Bis(ethylcyclopentadienyl)ruthenium adsorbed on a full inhibitor layer of dichlorodimethylsilane (bound by SiMe2Cl2 + H* → SiC2H6Cl* + HCl; 2.8 per nm²) on amorphous SiO2 with 4.1 OH per nm² (1.45 nm² cell) was studied in transition-state theory on rev-vdW-DF2//r²SCAN+rVV10 (remark: not checked against measurements; one patch of a glass that a learned potential made; the slab has a lower form; with estimated vibrations), where its log10 of the first-order rate constant for molecular desorption in s⁻¹ at 150 °C equals 12.9.